Immm CsS(010) on Fd-3m Si(111); r2SCAN+rVV10 with HSE06 band edges; valence band offset (film relative to the substrate): -0.983 eV; conduction band offset (film relative to the substrate): 0.604 eV
tetragonal TiCo<sub>4</sub>Ga<sub>3</sub> in I4/mmm; DFT (r2SCAN); bulk modulus K: 178 GPa
CuAl (001) [C2/m]/SrAgP (10-10) [P6<sub>3</sub>/mmc]; r2SCAN+rVV10; minimum atom–atom distance between film and substrate: 2.26 Å; dipole potential step across the interface: 0.731 eV
In<sub>6</sub>WO<sub>12</sub> (12-3-1) [R-3]/AgAlS<sub>2</sub> (110) [I-42d]; r2SCAN+rVV10; work of separation W<sub>sep</sub>: 1.32 J/m2; minimum atom–atom distance between film and substrate: 1.72 Å; dipole potential step across the interface: -0.735 eV
P6/mmm TaB2(10-12) on Pmn21 AgCd2GaS4(100); r2SCAN+rVV10; minimum atom–atom distance between film and substrate: 2.41 Å; dipole potential step across the interface: -0.537 eV
Ge<sub>3</sub>N<sub>4</sub> (10-10) [P31c]/SrTiO<sub>3</sub> (100) [Pm-3m] junction; r2SCAN+rVV10 with HSE06 band edges; valence band offset (film relative to the substrate): 1.53 eV; conduction band offset (film relative to the substrate): 2.02 eV
GaSe/MoSi<sub>2</sub>N<sub>4</sub> vdW heterojunction; r2SCAN+rVV10 with HSE06 band edges; conduction band offset (top layer relative to the bottom layer): 0.253 eV
P-3m1 Ta2C(0001) on Fm-3m Ir(111); r2SCAN+rVV10; work of separation W<sub>sep</sub>: 6.71 J/m2; minimum atom–atom distance between film and substrate: 2.50 Å; contact potential difference: -0.589 eV
Fm-3m Al(100) on P-3m1 MgBe2N2(10-11); r2SCAN+rVV10 (remark: this method failed a lab check: work of separation); work of separation W<sub>sep</sub>: 0.638 J/m2
hexagonal YMgGa in P-62m; DFT (r2SCAN); r2SCAN work of adhesion to Mg(0001): 1.54 J/m2; wetting ratio W<sub>ad</sub>/2γ with Mg(0001) (r²SCAN): 1.26
AlSb (100) [F-43m]/ZnIn<sub>2</sub>Te<sub>4</sub> (100) [I-4]; r2SCAN+rVV10; work of separation W<sub>sep</sub>: 1.75 J/m2; minimum atom–atom distance between film and substrate: 2.63 Å; dipole potential step across the interface: -0.0540 eV
a-Be<sub>0.5</sub>Zr<sub>0.5</sub>O<sub>0.91</sub>N<sub>0.39</sub> in contact with 4H-SiC; DFT (r2SCAN) (remark: a learned potential made the glass); volumetric mass density of the gate dielectric: 4.49 g/cc; optical permittivity of the dielectric: 4.72
BaZrO<sub>3</sub> (110) [Pm-3m]/PbTiO<sub>3</sub> (100) [P4mm]; r2SCAN+rVV10; work of separation W<sub>sep</sub>: 2.04 J/m2; minimum atom–atom distance between film and substrate: 1.84 Å; dipole potential step across the interface: 0.328 eV
YOI/WTeS vdW heterojunction; HSE06 with r2SCAN's spin-orbit shift; theoretical E<sub>g</sub>(bottom layer): 1.65 eV; theoretical E<sub>g</sub>(top layer): 4.44 eV
KZnF<sub>3</sub> (110) [Pm-3m]/CuInS<sub>2</sub> (110) [I-42d] junction; r2SCAN+rVV10 with HSE06 band edges; valence band offset (film relative to the substrate): -3.52 eV; conduction band offset (film relative to the substrate): 1.67 eV
La<sub>2</sub>Pd<sub>2</sub>O<sub>5</sub> (110) [P4<sub>2</sub>/m]/MgAl<sub>2</sub>O<sub>4</sub> (111) [Fd-3m]; r2SCAN+rVV10; work of separation W<sub>sep</sub>: 2.84 J/m2; minimum atom–atom distance between film and substrate: 1.87 Å; dipole potential step across the interface: -0.728 eV
orthorhombic Li<sub>2</sub>Mg<sub>2</sub>Ga in Cmcm; DFT (r2SCAN); theoretical bandgap: 0.00 eV
alpha-GaO(OH) in Pnma; hybrid DFT (HSE06); minimum direct CB1–CB2 splitting near the CBM (HSE06, up to 5 eV): 2.29 eV
Sn (100) in contact with CaO (110); r2SCAN+rVV10 with HSE06 band edges; electron Schottky barrier: 1.83 eV
FeGa<sub>3</sub> (001) [P4<sub>2</sub>/mnm] covered by MoP (10-10) [P-6m2]; r2SCAN+rVV10 with HSE06 band edges (remark: this method failed a lab check: a barrier's change between two metals on one substrate); electron Schottky barrier: 0.272 eV; hole Schottky barrier: 0.649 eV
CuGaS<sub>2</sub> (110) [I-42d]/Y<sub>3</sub>TaO<sub>7</sub> (100) [C222<sub>1</sub>]; r2SCAN+rVV10; work of separation W<sub>sep</sub>: 0.885 J/m2; minimum atom–atom distance between film and substrate: 1.85 Å; dipole potential step across the interface: 1.85 eV
BaSrTi<sub>2</sub>O<sub>6</sub> (110) [I4mm] [perovskite (100)]/C (100) [Fd-3m]; r2SCAN+rVV10; minimum atom–atom distance between film and substrate: 1.41 Å
AlOCl/HfS<sub>2</sub> vdW heterojunction; HSE06 with r2SCAN's spin-orbit shift; theoretical E<sub>g</sub>(bottom layer): 2.01 eV; theoretical E<sub>g</sub>(top layer): 7.51 eV
B<sub>6</sub>As (10-11) [R-3m]/MgO (100) [Fm-3m] junction; r2SCAN+rVV10 with HSE06 band edges; valence band offset (film relative to the substrate): -0.624 eV; conduction band offset (film relative to the substrate): -3.93 eV